DFT results

Crystal	Space group	Case	Method	Result
InSbSe	Cm, monoclinic	-	HSE06 + SOC	Seebeck coefficient at zero doping and 900 K with 1/τ(E) ∝ DOS(E) -772 μV/K
monoclinic wolframite ScNbO4	-	O 1s core level, reference: IrO2, in space group 136	r²SCAN	BE relative to the VBM 527.60 eV; core-level binding energy shift -2.40 eV; initial-state core-level shift -3.73 eV; relaxation contribution to the binding energy shift 1.34 eV
BaPtTeO6	P312, trigonal	at T = 300 K	r²SCAN	percentage ratio of third-order to harmonic forces under classical thermal sampling 13; 100 × τ_4ph⁻¹/τ_total⁻¹ for heat-carrying modes 6; off-diagonal contribution to lattice thermal conductivity in percent 2
orthorhombic K3SbS4	-	at T = 300 K	r2SCAN+rVV10	percentage ratio of third-order to harmonic forces under classical thermal sampling 22; 100 × τ_4ph⁻¹/τ_total⁻¹ for heat-carrying modes 27; off-diagonal contribution to lattice thermal conductivity in percent 44
Nd2SiO5	P21/c, monoclinic	at T = 600 K	r²SCAN	phonon thermal conductivity in the a direction inside one 100 nm grain 1.7 W m-1 K-1; single-grain lattice thermal conductivity κl (b axis, 100 nm grain) 1.6 W m-1 K-1; lattice contribution to the thermal conductivity along c within one grain of size 100 nm 1.9 W m-1 K-1
Ba3LaScS6	R-3c, rhombohedral	at T = 600 K	r2SCAN+rVV10	percentage ratio of third-order to harmonic forces under classical thermal sampling 23; 100 × τ_4ph⁻¹/τ_total⁻¹ for heat-carrying modes 7; off-diagonal contribution to lattice thermal conductivity in percent 22
MgZnS2	R3m, rhombohedral	-	r²SCAN	maximum polar-mode LO frequency ωLO 415 cm^-1
Ba2Hf7O16	R-3, rhombohedral	-	r²SCAN	largest phonon frequency in the Brillouin zone 773 cm^-1; average phonon frequency ⟨ω⟩ 336 cm^-1; Debye temperature from the mean lattice vibrational frequency 645 K; maximum phonon gap width Δω_max 34 cm^-1; zero-point energy correction 62.6 meV/atom; specific isochoric heat capacity cv at T = 298 K 0.274 J/g·K
RbZn4As3	P4/mmm, tetragonal	-	HSE	electronic contribution to the dielectric constant 9.26; refractive index (RI) 3.04; optical birefringence 0.586; sub-gap reflectivity R 0.255; electronic polarizability αe 31.4 Å³ per formula unit
Cu3VTe2S2	Cmm2	at 300 K	r²SCAN	percentage ratio of third-order to harmonic forces under classical thermal sampling 20; 100 × τ_4ph⁻¹/τ_total⁻¹ for heat-carrying modes 13; off-diagonal contribution to lattice thermal conductivity in percent 1
Ti2GaN MAX phase	-	-	r²SCAN	rms atomic displacement of titanium per Cartesian direction at 298 K 0.056 Å; rms atomic displacement of gallium per Cartesian direction at 298 K 0.083 Å; rms atomic displacement of nitrogen per Cartesian direction at 298 K 0.060 Å
La11Y5O24	C2, monoclinic	-	r²SCAN	ν of the strongest IR band 276 cm^-1; highest infrared intensity among the vibrational modes 4417 km/mol; total intensity of the IR-active modes 36030 km/mol; maximum polar-mode LO frequency ωLO 560 cm^-1
GeSbP	Pm	at 300 K	r2SCAN+rVV10	frequency below which phonons contribute 50% of κL 45 cm^-1; frequency below which phonons contribute 90% of κL 119 cm^-1
Ba2GeO4	P21/c, monoclinic	free carriers (electrons)	r2SCAN + SOC	absolute Seebeck coefficient S(T = 900 K) at doping level N = 1e+18 cm⁻³ -525 μV/K; absolute Seebeck coefficient S(T = 900 K) at doping level N = 1e+19 cm⁻³ -329 μV/K; absolute Seebeck coefficient S(T = 900 K) at doping level N = 1e+20 cm⁻³ -150 μV/K
ZnPt(CN)4	P42/mcm, tetragonal	-	HSE	electronic contribution to the dielectric constant 2.56; refractive index (RI) 1.60; optical birefringence 0.124; sub-gap reflectivity R 0.053; electronic polarizability αe 15.7 Å³ per formula unit
VP2O7	C2/c	-	r2SCAN+U	rms atomic displacement of vanadium per Cartesian direction at 298 K 0.080 Å; rms atomic displacement of phosphorus per Cartesian direction at 298 K 0.079 Å; rms atomic displacement of oxygen per Cartesian direction at 298 K 0.102 Å